[DFT-r2SCAN] Zr2Rh3Ir3 (Pmmm): unscreened plasma energy of free electrons = 5.97 eV, least unscreened plasma energy over polarisations = 5.41 eV, lowest plasmon = 12.59 eV, plasmonic quality −ε1/ε2 at 633 nm = 0.09, sunlight absorbed by an opaque piece = 37 %, daylight through a 10 nm film = 23 %